We ran PBEsol+D3 on a C-for-N substitution (CN) (next to 2 Al and 2 Ga) in monoclinic Al2GaN3 in P2 (1/12 substitution) (remark: doubtful: it includes the strain energy of another functional's geometry) and found that its energy of substitution is 4.76 eV.
We ran PBEsol on tetragonal AlInSb2 in P-4m2 and found that its lattice constant a is 4.481 Å, its cell length c is 6.338 Å, its crystal density is 5.027 g/cm³, its average nearest-neighbour interatomic distance is 2.716 Å and its mean Al–neighbor distance (4 nearest neighbors) is 2.687 Å.
We ran PBE0@PBE on hexagonal Li3Sb in P63/mmc and found that its theoretical band gap is 1.57 eV. In experiments on Li3Sb (P63/mmc), the band gap is 1.0 eV (α, Na3As type, thermal gap, approximate).
When a sheet of Cu4S3O is calculated with PBEsol, the average nearest-neighbour interatomic distance is 2.106 Å, the thickness between the outermost atoms is 0.877 Å, the lattice constant a is 6.050 Å, the mean O–neighbor distance (4 nearest neighbors) is 2.026 Å and the mean S–neighbor distance (4 nearest neighbors) is 2.240 Å.
When a thin film exposing the (010) face of Ga8ZnPt (film thickness ~12 Å, plane indexed on the ordered lattice, Ge replacing the outermost Ga atoms) is calculated with PBE, the electronic DOS in a window of about ±0.2 eV centered on the Fermi energy is 0.429 states/eV per atom.
When a neutral Sc antisite on the Au site (ScAu) in trigonal GaAuSc2Te5 in P3m1 (36 atoms/cell) is calculated with rev-vdW-DF2, the mean outward NN displacement Δr around the defect is -0.002 Å and the maximum change in position of a host atom is 0.104 Å.
We ran r2SCAN on a neutral Sn vacancy in Cu2FeSnSe4 in I-42m (32-atom cell) and found that its mean outward NN displacement Δr around the defect is -0.072 Å and its maximum change in position of a host atom is 0.118 Å.
We ran PBEsol on tetragonal Co8MoTi3 in P-4m2 and found that its electronic DOS in a window of about ±0.4 eV centered on the Fermi energy is 1.508 states/eV per atom, its spin polarization ratio near the Fermi energy is -8.81 % and its largest local magnetic moment (spin contribution) is 0.376 μB.